First-principles data

We ran r²SCAN+U on Rb3Tl2PuO6 (space group C2/m) and found that its computed band gap is 2.11 eV.
When Zr2GaSb (space group P21/m, no. 11) is calculated with r2SCAN meta-GGA, the interband ε2 (0.5 eV) is 57, the interband ε2 (0.75 eV) is 44, the interband ε2 (1 eV) is 32, the interband ε2 (1.25 eV) is 24, the interband ε2 (1.5 eV) is 23 and the interband ε2 (2 eV) is 19.
When La2Co (space group Pnma) is calculated with r2SCAN meta-GGA, the field gradient Vzz (Co) is 12.2 ×10²¹ V/m², the field gradient's asymmetry (Co) is 0.56, the quadrupole coupling size (Co) is 124 MHz and the highest NQR line (Co) is 25.7 MHz.
We ran r2SCAN meta-GGA on KFeCrS3 (space group P21/m) and found that its field gradient Vzz (K) is -1.57 ×10²¹ V/m², its field gradient's asymmetry (K) is 0.52, its quadrupole coupling size (K) is 2.28 MHz, its highest NQR line (K) is 1.19 MHz, its field gradient Vzz (Fe) is -3.02 ×10²¹ V/m² and its field gradient's asymmetry (Fe) is 0.12.
When Au4InSn2Bi (space group I4/mmm, no. 139) is calculated with r2SCAN meta-GGA, the width of hyperbolic range is 0.00 eV and the mean interband ε2 from 800 to 2500 nm is 47.
We ran HSE06 hybrid DFT on CdZnAsI (space group R3m, no. 160) and found that its computed band gap is 1.06 eV.
When BaTiGe2O7 (space group C2, no. 5) is calculated with HSE06 hybrid DFT, the computed band gap is 4.55 eV.
When ferric selenite (Fe2(SeO3)3) (space group P63/m, no. 176) is calculated with r²SCAN+U, the electron mass (in the ab plane) is 29 m_e and the electron mass (along c) is 45 m_e.
We ran r²SCAN+U+rVV10 on CuAuF5 (space group C2/c, no. 15) and found that its nearest neighbours (Cu–F) is 1.90 Å and its nearest neighbours (Au–F) is 1.94 Å.
We ran r²SCAN+rVV10 on Fr3LaCl6 (space group P42/m, no. 84) and found that its volume is 36.3 Å³ per atom.
We ran r²SCAN+rVV10 on RbKAuAs (space group Ama2, no. 40) and found that its field gradient Vzz (Rb) is -2.66 ×10²¹ V/m², its field gradient's asymmetry (Rb) is 0.66, its quadrupole coupling size (Rb) is 8.59 MHz, its highest NQR line (Rb) is 4.60 MHz, its field gradient Vzz (K) is -1.01 ×10²¹ V/m² and its field gradient's asymmetry (K) is 0.73.
When MgPd6Sb (space group P4/mmm, no. 123) is calculated with r2SCAN meta-GGA, the permittivity at 633 nm (ε1) is -7.1 and the permittivity at 633 nm (ε2) is 25.
When Rb5SiAs3 (space group Pnma, no. 62) is calculated with r²SCAN+rVV10, the computed least direct gap is 0.94 eV.
We ran r²SCAN+rVV10 on Y8PtGe3Te4 (space group R-3m, no. 166) and found that its interband ε2 (0.5 eV) is 21, its interband ε2 (0.75 eV) is 12, its interband ε2 (1 eV) is 9.5, its interband ε2 (1.25 eV) is 12, its interband ε2 (1.5 eV) is 11 and its interband ε2 (2 eV) is 10.
We ran r²SCAN+SOC on La12Co6Te (space group Im-3) and found that its orbital moments (spins along a, La) is -0.004 μB, its orbital moments (spins along a, Co) is 0.037 μB, its orbital moments (spins along c, La) is -0.002 μB and its orbital moments (spins along c, Co) is 0.041 μB.
We ran r2SCAN meta-GGA on ScMgAl4 (space group F-43m, no. 216) and found that its reflectance (450 nm) is 60 %, its reflectance (550 nm) is 58 %, its reflectance (633 nm) is 68 % and its reflectance (650 nm) is 66 %.
When HfNbCr (space group Imma) is calculated with r2SCAN meta-GGA, the plasma frequency is 2.72 eV, the rms Fermi velocity is 2.47 ×10⁵ m/s, the resistivity times mean free path is 18.0 ×10⁻¹⁶ Ω m², the lowest plasma frequency is 2.16 eV, the highest plasma frequency is 3.38 eV and the resistivity times mean free path along best axis is 12.5 ×10⁻¹⁶ Ω m².
When hcp europium is calculated with r2SCAN meta-GGA, the mean Bader charge (Eu) is 0.03 e.
When Ta8Nb (space group I4/mmm, no. 139) is calculated with r2SCAN meta-GGA, the plasma frequency is 8.01 eV, the rms Fermi velocity is 5.95 ×10⁵ m/s, the resistivity times mean free path is 4.80 ×10⁻¹⁶ Ω m², the lowest plasma frequency is 7.73 eV, the highest plasma frequency is 8.54 eV and the resistivity times mean free path along best axis is 4.14 ×10⁻¹⁶ Ω m².
When Mg3FeO6 (space group R-3) is calculated with r²SCAN+U, the elastic constant (C15) is -0.5 GPa.
We ran r²SCAN+U on NiCoAsO6 (space group P-31c) and found that its electrons per atom (filled shells, Ni 3d) is 8.1, its band centre from the Fermi level (filled shells, Ni 3d) is -2.96 eV, its electrons per atom (filled shells, Co 3d) is 6.9, its band centre from the Fermi level (filled shells, Co 3d) is -3.79 eV, its electrons per atom (filled shells, As 4s) is 0.6 and its band centre from the Fermi level (filled shells, As 4s) is -9.69 eV.
When Y2NiPd (space group P21/m, no. 11) is calculated with r2SCAN meta-GGA, the reflectance (450 nm) is 53 %, the reflectance (550 nm) is 53 %, the reflectance (633 nm) is 57 % and the reflectance (650 nm) is 58 %.
When C7H12O10PbS (space group P-1, no. 2) is calculated with r²SCAN+rVV10, the mean Bader charge (Pb) is 1.56 e, the mean Bader charge (H) is 0.50 e, the mean Bader charge (C) is 0.30 e, the mean Bader charge (O) is -1.31 e and the mean Bader charge (S) is 3.37 e.
We ran r2SCAN meta-GGA on LuNiSi3 (space group Cmmm, no. 65) and found that its states at the Fermi level is 0.23 per eV per atom.
When Hf3Pd12Zn (space group P4/mmm) is calculated with r2SCAN meta-GGA, the formation energy is -0.77 eV per atom.
We ran r2SCAN meta-GGA on Zr3Mn2In3 (space group P-62m, no. 189) and found that its interband ε2 (0.5 eV) is 46, its interband ε2 (0.75 eV) is 45, its interband ε2 (1 eV) is 39, its interband ε2 (1.25 eV) is 28, its interband ε2 (1.5 eV) is 30 and its interband ε2 (2 eV) is 17.
When Nb2Ru5SnB2 (space group P4/mbm) is calculated with r2SCAN meta-GGA, the mean Bader charge (Nb) is 1.36 e, the mean Bader charge (Ru) is -0.56 e, the mean Bader charge (Sn) is 0.52 e and the mean Bader charge (B) is -0.24 e.
When HoPt2Si2 (space group P4/nmm, no. 129) is calculated with r2SCAN meta-GGA, the absorption of a small sphere in water (400 to 700 nm) is 20 μm²/μm³ and the absorption of a small sphere in water (700 to 1350 nm) is 7.8 μm²/μm³.
When Sr2BiGaTe5 (space group Cmc21) is calculated with r²SCAN+rVV10, the electron mass (along a) is 0.12 m_e, the electron mass (along c) is 0.22 m_e and the electron mass (along b) is 0.44 m_e.
We ran r2SCAN meta-GGA on Y4CuTe (space group Pnma, no. 62) and found that its net spin moment (with spin-orbit coupling) is 1.78 μB per formula unit.
We ran r2SCAN meta-GGA on ScCoIn (space group Cmcm, no. 63) and found that its unscreened plasma energy of free electrons is 3.68 eV, its least unscreened plasma energy over polarisations is 3.41 eV, its lowest plasmon is 13.10 eV, its sunlight absorbed by an opaque piece is 49 %, its daylight through a 10 nm film is 27 % and its width of hyperbolic range is 0.00 eV.
We ran r²SCAN+rVV10 on La2MgCBi (space group P4/mmm, no. 123) and found that its mean Bader charge (La) is 1.42 e, its mean Bader charge (Mg) is 1.43 e, its mean Bader charge (C) is -2.43 e and its mean Bader charge (Bi) is -1.84 e.